crystal; space group; system; method; result
tetragonal ordered Al₀.₅Ga₀.₅P; P4̄m2, No. 115; Ga_P[0], 32-atom supercell; DFT (PBE); "mean outward relaxation of the nearest neighbours around the defect 0.106 angstrom; max. displacement of host atoms 0.135 angstrom"
triclinic Hf₄TiSnS₁₂; P1̄, No. 2; -; PET-OMAD-S+D3(BJ) (machine-learned potential); bulk modulus B_0 46 GPa
HfSTe; -; Bi_Te in a sheet, Bi doping level: 14.3%; DFT (PBE); "thickness between the outermost atoms 3.441 angstrom; mean dopant-site bond length (CN = 3) 3.057 angstrom; areal strain based on area per atom -1.313 %"
Ga3Al5Sb8; Cm; neutral Al-on-Sb antisite (site 6 of 6), 32-atom cell, from the pure elements; PET-MAD-S 1.6 (machine-learned potential); energy of formation 1.9 eV